ordered SrZr0.5Ti0.5O3 (space group #123); HSEsol; calculated band gap: 3.81 eV
O5 Ta2 (space group #12), starting from the C2 structure; DFT-LDA; shortest distance from Ta to another atom: 1.891 Å
Ag1 Cd2 Sr1 (space group #123); PET-OMat-S (machine-learned potential); shear modulus (Hill average): 17.77 GPa; Young's modulus (Hill average): 44.61 GPa; elastic constant C11: 43.13 GPa; elastic constant C12: 22.57 GPa; elastic constant C13: 21.63 GPa; elastic constant C33: 57.32 GPa
Ga1 Mg1 O4 Sc1 (space group #160), +3% (0001) biaxial strain; SevenNet-l3i5 (machine-learned potential); energy relative to the unstrained cell: 15.28 meV/atom; mean in-plane stress, positive in tension: 6.672 GPa
Co3 Fe1 Te8 (space group #148); PBE+U; magnetic moment: 0.41 μB per atom
B1 In2 N4 Y1 (space group #139); r²SCAN (remark: doubtful: it includes the strain energy of another functional's geometry); formation energy: -0.11 eV per atom
Ca2 O1 S1 (space group #123); GGA-PBEsol; formation energy: -2.37 eV per atom
ScGa2Al3N6 (space group Cm); GW (G₀W₀@PBE); calculated smallest direct gap: 4.434 eV
In1 La1 N2 (space group #123); r²SCAN; lattice constant a: 3.587 Å; lattice constant c: 4.977 Å; density: 7.304 g/cm³; mean distance to the nearest neighbour: 2.489 Å; shortest distance from In to its first shell of neighbours: 2.489 Å; longest distance from In to its first shell of neighbours: 2.537 Å
ordered Sn0.5Ge0.5Se (space group #36); optB88-vdW; formation energy: -0.41 eV per atom
Au8 Mn6 Ni8 Si7 (space group #225); GGA-PBE; volume: 14.2 Å³ per atom
ordered Mg0.5Zn0.5 (space group #221), same cell size and shape as AgZn; GGA-PBEsol; density of states within about 0.2 eV of the Fermi level: 0.289 states/eV per atom; mean Fermi velocity: 12.62 10⁵ m/s